{"formula": "amorphous oxide with a metal composition of In:Ga:Zn = 1:4:1", "case": "O atom (bonded to 2 Ga and 1 Zn; 3.34 Å from the defect) at interstitial H (charge +1; as a hydroxyl; nearest metals Ga at 2.5 Å, Zn at 2.5 Å, In at 3.0 Å, Ga at 3.4 Å and In at 3.4 Å)", "xc": "HSE06 on r²SCAN geometries", "remark": "such values missed their lab check; a learned potential made the glass; the sign means little, as η is near 1", "¹⁷O NMR quadrupolar coupling parameter C_Q [MHz]": -4.57}
{"formula": "a-SiO2 (4.1 OH/nm²)", "case": "Xe atom (in FXe; bonded to F, and to O of the surface) of reacted XeF2 (split into FXe (on O) and F (on Si)), 0.69 nm⁻² coverage", "xc": "HSE06 ΔSCF on r²SCAN+rVV10 geometries", "remark": "its lab check passed, but had no case like this; one small patch, and a learned potential made the glass; the surface is metastable, as it has a lower form; other products may be lower; less sure, as electrons probably drifted into a level that the hole pulls down", "Xe 3d5/2 core-level binding energy (CLBE, from the surface's pre-adsorption vacuum level, aligned to one measured peak) [eV]": 678.51}
{"formula": "otherwise H-covered Si(001)-(2×1) with SB steps (rebonded)", "case": "reaction H2S(g) → SH* + H* (dissociative adsorption) at two neighbouring rebonded atoms at a step's foot (bare Si and bare Si), 4.73 nm² surface cell", "xc": "r²SCAN+rVV10", "remark": "this method missed its lab check on barriers; a lower path may exist; the saddle may be that of another motion", "activation barrier relative to the adsorbed state [eV]": 0.02, "apparent activation energy (TS relative to the separated reactants) [eV]": -0.55, "reverse barrier height E_b,rev [eV]": 2.32}
{"formula": "the gas-phase ligand exchange Rh(cod)Cp + AlH3 → RhH(cod) + AlH2Cp", "case": "cod: 1,5-cyclooctadiene", "xc": "PW6B95-D3(BJ)//ωB97X-D3(BJ)", "remark": "not checked against measurements; one step's saddle wasn't found in DFT", "enthalpy of the singlet transition state for step 1 of 2 relative to the separated reactants at 298 K [kJ mol⁻¹]": -0.3}
{"formula": "monoclinic (P21/c) ZrO2 with Al on 6.25% of the cation sites and F on 3.12% of the anion sites", "case": "stress-free, one quasi-random Zr30Al2O62F2 cell", "xc": "r²SCAN+rVV10", "direction-averaged clamped-strain static permittivity": 19.4, "smallest principal component of the clamped static dielectric tensor": 15.9, "intermediate principal static κ at fixed strain": 20.5, "largest principal static dielectric constant at fixed strain": 21.8}
{"formula": "pristine (010) facet of Pnma NiSi (smallest lattice constant b)", "case": "surface Ni atom (bonded to 4 Si, and to Cl of the adsorbate; 0.2 Å above the adsorbate-free surface's top heavy atom) beside intact adsorbed TiCl4, 0.89 nm⁻² coverage", "xc": "r²SCAN on r²SCAN+rVV10 geometries", "remark": "the thin slab distorts; the surface is metastable, as it has a lower form; may be in another magnetic state; at best metastable, as a reacted form is lower", "Ni Bader charge (ground state) [e]": -0.34, "Bader atomic charge q(Ni) in the core-hole final state, hole charge counted [e]": 0.03}
{"formula": "a free-standing (010) film of 6 cation layers cut from polar orthorhombic (Pca21) HfO2", "case": "polar axis c, at +1.5% biaxial strain, bare", "xc": "r²SCAN+rVV10", "remark": "not checked against measurements; it may have no barrier to the lower form; only metastable", "cation-plane spacing d(1–2), numbered from the outermost plane, mean of top and bottom [Å]": 2.206, "cation-plane spacing d(2–3), numbered from the outermost plane, mean of top and bottom [Å]": 2.669, "cation-plane spacing d(3–4), numbered from the outermost plane, mean of top and bottom [Å]": 2.278}
{"formula": "B3 aluminum arsenide", "case": "Hf(Al) defect, q = +1, without phonon-carrier scattering", "xc": "PBEsol (partly with r²SCAN force constants) + T-matrix and Boltzmann transport", "remark": "the same calculation in r2SCAN missed its lab check on dopants that give free carriers; the defect's scattering is probably a little low", "defect concentration for a 10% reduction in lattice thermal conductivity at 300 K [cm^-3]": 1.3e+18, "defect concentration for a 50% reduction in lattice thermal conductivity at 300 K [cm^-3]": 3.2e+19}
{"formula": "O2* → 2 O* on the Al-terminated (110) surface of Al3Ta", "xc": "RPBE//rev-vdW-DF2", "remark": "it probably has a faster way to split; no saddle, as the path falls straight to the products; a reactant or product has no intact minimum", "apparent activation energy along the proposed path, relative to the reactant in the gas phase [eV]": -2.29}
{"formula": "gaseous MoCl2(CO)2", "case": "name: dicarbonyldichloromolybdenum", "xc": "ωB97M-V//ωB97X-D3(BJ)", "Mo 4d AO contribution to the excess-electron MO (optimized anion) [%]": 47, "O 2p AO contribution to the excess-electron MO (optimized anion) [%]": 18, "C 2p AO contribution to the excess-electron MO (optimized anion) [%]": 16, "Cl 3p AO contribution to the excess-electron MO (optimized anion) [%]": 15, "contribution from outside the free atoms' occupied shells to the extra electron's orbital in the optimised anion [%]": 4, "r_rms of the extra electron's orbital in the relaxed anion [Å]": 1.9}
{"formula": "an interstitial O2 molecule in amorphous InGaZnO4 (cooled at 3 K/ps)", "case": "at a site beside a void where it rests at charge 0 as a triplet O2 molecule, with O bonded to no metal, and O bonded to no metal", "xc": "DFT-HSE06", "remark": "a learned potential made the glass; not checked against measurements, and a related check on crystals missed; one site in one model", "effective electron–electron correlation energy U [eV]": -0.35}
{"formula": "β-phase Si3N4(0001) covered by 6.0 OH and 6.0 NH per nm²", "case": "MoO2Br2 adsorbed, 10 Pa gas pressure, 1.50 nm² cell", "xc": "transition-state theory on optB88-vdW//r²SCAN+rVV10", "remark": "not checked against measurements; the slab has a lower form", "log10 of the equilibrium fractional coverage of the molecular (non-dissociated) precursor state at 250 °C, ignoring its reactions": -6.7}
{"formula": "aqueous conversion of [Cu(C6H5O2)(H2O)3]⁺ (square pyramidal, doublet, ligand bound by 1 phenolic O and 1 phenolic OH, protonated at coordinated phenolic O) to [Cu(C6H5O2)(H2O)5]⁺ (octahedral, doublet, ligand bound by 1 phenolic O, protonated at phenolic O)", "case": "balanced by liquid water; ligand, in any protonation state: catecholate", "xc": "ωB97M-V/SMD//B3LYP-D4 with no outer waters", "remark": "not checked against measurements", "ΔG⦵ at 25 °C [kJ mol⁻¹]": 12.1}
{"formula": "MoSi2(s) growth from the gas-phase reactants Mo(CO)6 + 2 SiHCl3 + 2 H2 with 6 CO and 6 HCl as gaseous by-products", "xc": "optB88-vdW//rev-vdW-DF2", "remark": "this method missed its lab check, putting depositions too far uphill", "electronic energy change of the reaction, ΔE [eV]": 8.68, "free energy change of the reaction at 200 °C, 1 bar of each gas [eV]": 3.64, "free energy change of the reaction at 300 °C, 1 bar of each gas [eV]": 2.66, "free energy change of the reaction at 400 °C, 1 bar of each gas [eV]": 1.70}
{"formula": "GaAs (space group F-43m) doped with 3.4×10²⁰ cm⁻³ Sn occupying 1.56% of the Ga sublattice", "case": "periodically repeated neutral dopants, lattice constants fixed at the undoped r2SCAN values, no SOC", "xc": "LAK on r²SCAN geometries", "remark": "not checked against measurements", "energy of the L valley above the CBM (undoped) [eV]": 0.271, "change in L-valley energy upon doping, measured from the conduction band edge [eV]": 0.010}
{"formula": "C-type dysprosia", "case": "Ta(i) defect", "xc": "DD-RSH-CAM", "remark": "a lower state may be missing; this method missed its lab check", "highest stable charge state [e]": 5, "lowest thermodynamically stable charge state [e]": -1}